r2SCAN predicts that a (100) film of HfZrCoAs (about 10 Å thick (on the ordered crystal's own axes), with Bi for the outermost As) has a near-Fermi-level density of states (DOS, window half-width ≈ 0.2 eV) of 0.683 states/eV per atom.
HSE06 predicts that the (100) surface of Li2RaGeSe4 in I-42m (10.5 Å film) has a surface formation energy of 0.36 J/m2.
HSE06@PBE predicts that a two-dimensional crystal of ordered SnSe₀.₇₅S₁.₂₅ has a calculated bandgap energy of 1.76 eV.
PBEsol gives the (100) facet of Eu1 Ge1 Li2 S4 in I4̄2m (6.5-Å-thick slab) an ionization potential (IP) of 4.45 eV.